We ran RPBE on a Cu3Ni2Li(113) slab in Pmma (slab: large) (remark: relaxed again to a volume 9% larger than its try's) and found that its energy of oxygen adsorption with the revised Perdew–Burke–Ernzerhof (RPBE) functional is -0.556 eV. We ran RPBE on Ga3Ge in Fm-3m (remark: +0.07 eV on another face) and found that its energy of oxygen adsorption with the revised Perdew–Burke–Ernzerhof (RPBE) functional is 0.38 eV and its O adsorption energy minus CO adsorption energy (RPBE) is 0.39 eV. We ran RPBE on the (010) surface of Rh3Cd2Sn in Cmmm and found that its energy of oxygen adsorption with the revised Perdew–Burke–Ernzerhof (RPBE) functional is 1.38 eV, its ΔE_ads(CO) at the RPBE level is -1.65 eV and its O adsorption energy minus CO adsorption energy (RPBE) is 3.023 eV. We ran RPBE on a Nb2Hf2C3(0001) slab in R-3m (slab: large) and found that its energy of oxygen adsorption with the revised Perdew–Burke–Ernzerhof (RPBE) functional is -1.997 eV. We ran RPBE on a NiFe3Si(110) slab in P2_13 and found that its energy of oxygen adsorption with the revised Perdew–Burke–Ernzerhof (RPBE) functional is -0.54 eV, its energy of carbon adsorption with the revised Perdew–Burke–Ernzerhof (RPBE) functional is 1.71 eV and its RPBE adsorption energy difference E_ads(C) − E_ads(O) is 2.248 eV. When a GaGe2Bi(112) slab in I-42d is calculated with RPBE (remark: relaxed again to a volume 9% larger than its try's), the energy of oxygen adsorption with the revised Perdew–Burke–Ernzerhof (RPBE) functional is 0.07 eV. When Zr4Os2N in Fd-3m is calculated with RPBE (remark: −2.62 eV and −2.88 eV on other faces), the energy of oxygen adsorption with the revised Perdew–Burke–Ernzerhof (RPBE) functional is -2.546 eV. We ran RPBE on a TiAs2(100) slab in Pnnm and found that its energy of oxygen adsorption with the revised Perdew–Burke–Ernzerhof (RPBE) functional is -1.056 eV. We ran RPBE on a NbLuSi(102) slab in P4/nmm (slab: large) and found that its energy of oxygen adsorption with the revised Perdew–Burke–Ernzerhof (RPBE) functional is -2.875 eV. When the (31-1) surface of Fe3Pd4 in C2/m is calculated with RPBE, the energy of oxygen adsorption with the revised Perdew–Burke–Ernzerhof (RPBE) functional is 0.105 eV. We ran RPBE on an Al12La(100) slab in I4/mmm (slab: large) and found that its energy of oxygen adsorption with the revised Perdew–Burke–Ernzerhof (RPBE) functional is -1.609 eV. We ran RPBE on the (01-13) surface of Fe7Ni2 in P-3m1 (slab: large) and found that its energy of oxygen adsorption with the revised Perdew–Burke–Ernzerhof (RPBE) functional is -0.57 eV. When Al3ZnZr2 in R-3m is calculated with RPBE (remark: −2.39 eV on another face), the energy of oxygen adsorption with the revised Perdew–Burke–Ernzerhof (RPBE) functional is -2.08 eV. When a Ta2Ti2C3(0001) slab in R-3m (slab: large) is calculated with RPBE, the energy of oxygen adsorption with the revised Perdew–Burke–Ernzerhof (RPBE) functional is -2.178 eV. When a Pd3Te2(110) slab in Cmcm is calculated with RPBE, the energy of oxygen adsorption with the revised Perdew–Burke–Ernzerhof (RPBE) functional is 2.372 eV, the ΔE_ads(OOH) at the RPBE level is 4.56 eV and the O adsorption energy minus OOH adsorption energy (RPBE) is -2.19 eV. When Al3BaSi in I4mm is calculated with RPBE (remark: −1.52 eV on another face), the energy of oxygen adsorption with the revised Perdew–Burke–Ernzerhof (RPBE) functional is -1.925 eV. When AlFe3Si2 in P-3m1 (slab: large) is calculated with RPBE, the energy of oxygen adsorption with the revised Perdew–Burke–Ernzerhof (RPBE) functional is -0.521 eV. We ran RPBE on Ga3Ni4Ce2 in Cmce and found that its energy of oxygen adsorption with the revised Perdew–Burke–Ernzerhof (RPBE) functional is -1.91 eV, its energy of carbon adsorption with the revised Perdew–Burke–Ernzerhof (RPBE) functional is 2.16 eV and its RPBE adsorption energy difference E_ads(C) − E_ads(O) is 4.07 eV. When the (11-20) surface of TiVO3 in R3c is calculated with RPBE, the energy of oxygen adsorption with the revised Perdew–Burke–Ernzerhof (RPBE) functional is -1.10 eV, the ΔE_ads(CO) at the RPBE level is -0.91 eV and the O adsorption energy minus CO adsorption energy (RPBE) is -0.19 eV. We ran RPBE on the (100) surface of MnFeCo2 in P4/mmm and found that its energy of oxygen adsorption with the revised Perdew–Burke–Ernzerhof (RPBE) functional is -0.77 eV. We ran RPBE on a CoMn3Si(221) slab in P2_13 and found that its energy of oxygen adsorption with the revised Perdew–Burke–Ernzerhof (RPBE) functional is -1.39 eV, its energy of carbon adsorption with the revised Perdew–Burke–Ernzerhof (RPBE) functional is 0.96 eV and its RPBE adsorption energy difference E_ads(C) − E_ads(O) is 2.35 eV. When an IrWB4(0001) slab in P-6m2 is calculated with RPBE, the energy of oxygen adsorption with the revised Perdew–Burke–Ernzerhof (RPBE) functional is 0.09 eV. We ran RPBE on a Pd7Sr2(0001) slab in R-3m and found that its energy of oxygen adsorption with the revised Perdew–Burke–Ernzerhof (RPBE) functional is 0.65 eV, its energy of carbon adsorption with the revised Perdew–Burke–Ernzerhof (RPBE) functional is 2.30 eV and its RPBE adsorption energy difference E_ads(C) − E_ads(O) is 1.651 eV. We ran RPBE on an Ir2SrO6(0001) slab in P-31m and found that its energy of oxygen adsorption with the revised Perdew–Burke–Ernzerhof (RPBE) functional is 2.379 eV, its ΔE_ads(OOH) at the RPBE level is 3.10 eV and its O adsorption energy minus OOH adsorption energy (RPBE) is -0.72 eV.